(100) surface of Si₀.₅Ge₀.₅ in the 2×1 reconstruction with one H at each end of every dimer, etch step (*Ge)GeH3 → *GeH + GeH2(g) (GeH2 leaving; once the site has reacted with 2 H2), 1.22 nm² cell by r2SCAN+rVV10 (remark: its k-points omit Γ, so the gap may be too wide; may include the relief of strain in an etched pit; one random arrangement of the alloy) => slab HOMO energy vs. vacuum after reaction, with any gas-phase product removed -5.09 eV, vacuum-aligned lowest unoccupied level of the product slab, free of gaseous products -3.26 eV
hydroxylated m-HfO₂(1̄11) (2.3 terminal OH, 2.3 bridging OH and 2.3 H₂O nm⁻²), reaction O-H* + MoO2Cl2 → O-MoO2Cl* + HCl (first ligand exchange), 1.31 nm² cell by r2SCAN+rVV10 (remark: other bonds change too) => slab HOMO energy vs. vacuum after reaction (any gas-phase product removed) -6.95 eV, lowest unoccupied energy level of the product slab with respect to vacuum, without any gaseous by-product -4.21 eV, change in outward dipole moment per cell from the pre-reaction to the post-reaction surface (any gaseous product removed) -0.29 e Å
hydroxylated α-Al2O3(0001), with 15.3 bridging OH per nm², reaction O-H* + GeH4 → O-GeH3* + H2 (first ligand exchange), 1.37 nm² cell by r2SCAN+rVV10 => slab HOMO energy vs. vacuum after reaction (any gas-phase product removed) -5.64 eV, lowest unoccupied energy level of the product slab with respect to vacuum, without any gaseous by-product -0.76 eV, change in outward dipole moment per cell from the pre-reaction to the post-reaction surface (any gaseous product removed) -0.05 e Å
(101) face of α-cristobalite (SiO₂) bearing 4.9 single silanols (≡Si–OH) per square nanometre, reaction O-H* + Ti(NEtMe)4 → O-Ti(NEtMe)3* + HNEtMe (first ligand exchange), 1.63 nm² cell by r2SCAN+rVV10 => highest occupied level of the slab relative to the vacuum level before the reaction -8.31 eV, lowest unoccupied orbital energy of the unreacted slab on the vacuum scale -1.60 eV, slab HOMO energy vs. vacuum after reaction (any gas-phase product removed) -5.14 eV, lowest unoccupied energy level of the product slab with respect to vacuum, without any gaseous by-product -1.98 eV
β-Si₃N₄(0001) surface with 6.0 NH₂ groups and 6.0 NH groups per nm², etch step (*N)2SiF2 + PF3(g) → (*N)SiF3 + *N(PF2) (PF3 breaking the Si-N back bond; once the site has reacted with 1 HF; the site also has a dative bond to *NH2), 1.50 nm² cell by r2SCAN+rVV10 => highest occupied level of the slab relative to the vacuum level before reaction -4.59 eV, slab conduction band minimum (CBM) including surface states, relative to vacuum, before reaction -0.72 eV
amorphous InGaZnO4 with 6.9 OH per nm², reaction O-H* + SnCl4 → O-SnCl3* + HCl (first ligand exchange), 1.16 nm² cell by r2SCAN+rVV10 (remark: one patch of a glass that a learned potential made) => highest occupied level of the slab relative to the vacuum level before the reaction -5.86 eV, lowest unoccupied orbital energy of the unreacted slab on the vacuum scale -3.99 eV
Ge(111) surface with each topmost Ge atom bonded to one H atom, etch step (*Ge)SiH2F + HF(g) → *GeH + SiH2F2(g) (HF breaking the last Si-Ge back bond), 1.25 nm² cell by r2SCAN+rVV10 (remark: its k-points omit Γ, so the gap may be too wide) => highest occupied level of the slab relative to the vacuum level before reaction -4.78 eV, slab conduction band minimum (CBM) including surface states, relative to vacuum, before reaction -3.30 eV, slab HOMO energy vs. vacuum after reaction, with any gas-phase product removed -4.69 eV